Computed values

Compound & System & Functional & Remark & Result \\
\hline
a Si dangling bond (backed by three O) near the interface of SiO2 on Si0.75Ge0.25(001) strained to Si & 3.6 Å into the amorphous SiO2 from interface 2 & HISS & one site in one model; one charge is only metastable; the same calculation in HSE06 missed its lab check & (0/-1) charge transition level above the VBM of Si$_{0.75}$Ge$_{0.25}$ 2.00 eV \\
Si dangling bond (backed by one Ge, one O and one Si) with As in place of the Si near the interface of HfO2/SiO2 on Si0.75Ge0.25(001) strained to Si & 0.6 Å deep in Si$_{0.75}$Ge$_{0.25}$, from interface 1 at its top (001) face bordering SiO$_2$ & DFT-HSE06 & one site in one model; one charge is only metastable; this method missed its lab check & (0/-1) charge transition level above the VBM of Si$_{0.75}$Ge$_{0.25}$ 1.28 eV; (0/-2) charge transition level above the VBM of Si$_{0.75}$Ge$_{0.25}$ 1.13 eV; (-1/-2) charge transition level above the VBM of Si$_{0.75}$Ge$_{0.25}$ 0.97 eV \\
H interstitial at the interface of coherently strained Si$_{0.75}$Ge$_{0.25}$ on Si(001) & 4.1 Å into Si$_{0.75}$Ge$_{0.25}$ from interface 1, bonded to 1 Ge + 1 Si at charge +1 and to 1 Si at charge -1 & HISS & one site in one model; the same calculation in HSE06 missed its lab check & (+1/-1) charge transition level above the VBM of Si$_{0.75}$Ge$_{0.25}$ 0.71 eV \\